| compound | symmetry | functional | remark | ΔE$_f$ [eV per atom] |
|---|---|---|---|---|
| AgAu$_2$Ge | P$\bar{6}$m2 | DFT (PBE) | doubtful: it includes the strain energy of another functional's geometry | 0.1 |
| GeSiC$_2$ | R3m | BLYP | - | 0.1 |